Ge5Si11 in Pm, +2% biaxial strain in the (010) plane, other dimensions held by Tersoff (force field) => energy relative to the unstrained cell 10.97 meV/atom, mean in-plane stress, positive in tension 4.028 GPa
CsNbO6W in Imma, (100) plane strained biaxially by +3% by DFT-PBE => volume 16.8 Å³/atom
AlIn3O6 in R3 by SevenNet-0+D3(BJ) (machine-learned potential) => formation energy -1.99 eV/atom
CrNiO4Zn in Imma by DFT (r2SCAN) => largest spin moment on one atom 2.640 μB
Cl4MgZn in P-4m2 by rev-vdW-DF2 => lowest optical phonon at the zone centre (negative if imaginary) 50.00 cm⁻¹
CoSn2As2O10 in P21/c by PBE+U => largest spin moment on one atom 2.730 μB
TaRuIrCo in Pmmm by DFT-PBE => density of states within about 0.2 eV of the Fermi level 0.851 states/eV per atom, mean Fermi velocity 3.858 10⁵ m/s
CaO4Sn3 in Cm, P = 2 GPa by B3LYP => calculated smallest direct gap 2.223 eV
SnCSi2O8 in Pmmm by MACE-MPA-0 (machine-learned potential) => lowest optical phonon at the zone centre (negative if imaginary) -857.4 cm⁻¹
In2GaAs3 in I-4m2 by RPBE => calculated band gap 0.00 eV
GaAl2PAs2 in P3m1, +1.5% uniaxial strain along [0001] by DFT-PBE => lattice constant a 3.989 Å, lattice constant c 9.954 Å, density 3.686 g/cm³, mean distance to the nearest neighbour 2.442 Å, shortest distance from As to its first shell of neighbours 2.465 Å, longest distance from As to its first shell of neighbours 2.506 Å
CaGa2O6Zr in R32 by MACE-MPA-0 (machine-learned potential) => volume 11.1 Å³/atom
Zr3Co2Ga6 in Pmmn by DFT-PBE => net magnetic moment 0.00 μB/atom
NbO5W in I4mm, P = 8 GPa by DFT-PBEsol => volume 17.3 Å³/atom
Cd2AsCl in P3m1, +1% uniaxial strain along [0001] by MACE-MPA-0 (machine-learned potential) (remark: doubtful: it relaxed to a cell whose proportions differ from the given one's by over 8%) => volume 32.1 Å³/atom
O3Sc2 in Pna21 by DFT (r2SCAN) => formation energy -3.78 eV/atom; vs observed: O3Sc2 (cubic, Ia-3): formation enthalpy -1908 kJ/mol (298 K)